Calculated properties

With optB86b-vdW, we obtain for a bilayer of HfSSe (S-Hf-Se from the bottom) on HfSSe (Se-Hf-S from the bottom) midway between AcB CbA and AcB AcB stacking (sites lettered from the bottom, anions in capitals) (remark: not checked against measurements; sensitive to the choice of valence shells) an energy relative to AcB CbA stacking of 0.44 meV per unit cell and an interlayer spacing between the facing atomic planes of 3.109 Å.